Computed values

- clean (111)-oriented platinum surface, one impact of a neutral 14.3 eV Xe atom, incident axis tilted 45° from the surface normal, two top-layer Pt atoms 1.08 and 1.87 Å off axis, slab T = 0 K, depth from the top host atom (+ below, − above): r2SCAN molecular dynamics (remark: one trajectory, not a mean) depth of the projectile (at 1.3 fs) -4.23 Å, depth of the projectile (at 16.5 fs) -3.73 Å, depth of the projectile (at 30.6 fs) -3.27 Å, depth of the projectile (at 44.8 fs) -2.81 Å, depth of the projectile (at 59 fs) -2.35 Å, depth of the projectile (at 73.9 fs) -1.93 Å
- Si(100)-2×1 fully covered by F-Si-Si-F dimers, one impact of a neutral 15 eV Ar atom, incident along the normal, aimed at a point 0.1 Å from the highest atom, which is F, on a line that passes 0.11 Å from F 1.5 Å above the top and 0.60 Å from Si at the top, slab at 0 K, depths below the host's highest atom, negative above it: r2SCAN molecular dynamics (remark: one trajectory, not a mean) depth of the projectile (at 111.6 fs) -2.28 Å, depth of the projectile (at 153.6 fs) -2.11 Å, depth of the projectile (at 237.6 fs) -1.94 Å, depth of the projectile (at 279.6 fs) -2.09 Å, depth of the projectile (at 321.6 fs) -2.60 Å, depth of the projectile (at 399.6 fs) -3.80 Å
- bare monoclinic HfO2(-111), one impact of a neutral 5 eV H atom, incident along the normal, aimed at a point 0.1 Å from the highest Hf atom, on a line that passes 1.69 Å from O at the top and 0.10 Å from Hf 0.9 Å below the top, slab at 0 K, depths below the host's highest atom, negative above it: r2SCAN molecular dynamics (remark: one trajectory, not a mean) depth of the projectile (at 12.5 fs) -1.02 Å, depth of the projectile (at 14.5 fs) -1.63 Å, depth of the projectile (at 16.5 fs) -2.24 Å, depth of the projectile (at 18.6 fs) -2.85 Å
- clean (100)-oriented tungsten surface, one impact of a neutral 15 eV He atom, normal impact, in-plane distance from the aim point 1.27 Å for outermost-layer W and 1.01 Å for W at depth 1.5 Å, sample at 0 K, depths referenced to the topmost host atom, negative outward: r2SCAN molecular dynamics (remark: one trajectory, not a mean) depth of the projectile (at 17.3 fs) 0.41 Å, depth of the projectile (at 23.8 fs) -0.71 Å, depth of the projectile (at 29.1 fs) -1.94 Å, depth of the projectile (at 31.6 fs) -2.56 Å, depth of the projectile (at 36.7 fs) -3.79 Å